Au6 Rb4 S2 Se3 (No. 157) / r2SCAN+rVV10 / average partial charge on rubidium by Bader partitioning 0.82 e / average partial charge on gold by Bader partitioning -0.08 e / average partial charge on selenium by Bader partitioning -0.59 e / average partial charge on sulfur by Bader partitioning -0.51 e
Ca1 Hf4 Rh5 (No. 123) / r2SCAN / average partial charge on calcium by Bader partitioning 1.31 e / average partial charge on hafnium by Bader partitioning 1.65 e / average partial charge on rhodium by Bader partitioning -1.58 e
Al1 Cr3 Te8 V1 (No. 160) / r2SCAN+rVV10 / average partial charge on aluminum by Bader partitioning 1.95 e / average partial charge on chromium by Bader partitioning 0.99 e / average partial charge on vanadium by Bader partitioning 1.15 e / average partial charge on tellurium by Bader partitioning -0.76 e
Au2 Ba1 Ge1 S1 Se3 (No. 1) / r2SCAN+rVV10 / average partial charge on barium by Bader partitioning 1.54 e / average partial charge on gold by Bader partitioning -0.01 e / average partial charge on germanium by Bader partitioning 1.10 e / average partial charge on selenium by Bader partitioning -0.61 e / average partial charge on sulfur by Bader partitioning -0.78 e
Ag3 Pd2 (No. 123) / r2SCAN / average partial charge on palladium by Bader partitioning -0.14 e / average partial charge on silver by Bader partitioning 0.09 e
Gd1 Ge2 Tc4 (No. 65) / r2SCAN / average partial charge on gadolinium by Bader partitioning 1.62 e / average partial charge on technetium by Bader partitioning -0.05 e / average partial charge on germanium by Bader partitioning -0.71 e
CaMg4Zn2 (P42/mnm) / r2SCAN / average partial charge on calcium by Bader partitioning 1.38 e / average partial charge on magnesium by Bader partitioning 1.13 e / average partial charge on zinc by Bader partitioning -2.86 e
Ag1 Cl2 F4 Pd1 (No. 2) / r2SCAN / average partial charge on silver by Bader partitioning 1.12 e / average partial charge on palladium by Bader partitioning 1.61 e / average partial charge on chlorine by Bader partitioning -0.21 e / average partial charge on fluorine by Bader partitioning -0.58 e
NiAuSb4 (P21/c) / r2SCAN / average partial charge on nickel by Bader partitioning -0.24 e / average partial charge on gold by Bader partitioning -0.69 e / average partial charge on antimony by Bader partitioning 0.23 e
Co1 Ni7 Si8 (No. 2) / r2SCAN / average partial charge on cobalt by Bader partitioning -0.58 e / average partial charge on nickel by Bader partitioning -0.52 e / average partial charge on silicon by Bader partitioning 0.52 e
Rh2AuIn4 (R-3m) / r2SCAN / average partial charge on rhodium by Bader partitioning -0.84 e / average partial charge on gold by Bader partitioning -0.71 e / average partial charge on indium by Bader partitioning 0.60 e
Mg1 Pt4 Sr2 Zn3 (No. 115) / r2SCAN / average partial charge on strontium by Bader partitioning 1.43 e / average partial charge on magnesium by Bader partitioning 1.54 e / average partial charge on platinum by Bader partitioning -1.31 e / average partial charge on zinc by Bader partitioning 0.28 e
Au2 Ni1 O6 Sc1 (No. 15) / r2SCAN+U / average partial charge on nickel by Bader partitioning 1.38 e / average partial charge on gold by Bader partitioning 1.26 e / average partial charge on scandium by Bader partitioning 2.13 e / average partial charge on oxygen by Bader partitioning -1.00 e
Fe1 Fr1 I3 (No. 15) / r2SCAN+U+rVV10 / average partial charge on francium by Bader partitioning 0.84 e / average partial charge on iron by Bader partitioning 1.08 e / average partial charge on iodine by Bader partitioning -0.64 e
ScFe4P2 (P42/mnm) / r2SCAN / average partial charge on scandium by Bader partitioning 1.61 e / average partial charge on iron by Bader partitioning 0.25 e / average partial charge on phosphorus by Bader partitioning -1.31 e
CaAc2HfO6 (P21/c) / r2SCAN / average partial charge on calcium by Bader partitioning 1.55 e / average partial charge on actinium by Bader partitioning 2.26 e / average partial charge on hafnium by Bader partitioning 2.65 e / average partial charge on oxygen by Bader partitioning -1.45 e